Simulation summary

individual Nb atom on the (100) surface of Ag by r2SCAN+rVV10 -> closest Ag separation at the energetically most favourable adsorption site 2.79 angstrom, vertical distance above the outermost atom of the clean surface, at the minimum-energy site 1.83 angstrom, net Bader charge at the lowest-energy adsorption site 0.61 e, abs(μ_spin) on the adatom (Hirshfeld, lowest site) 3.30 μ_B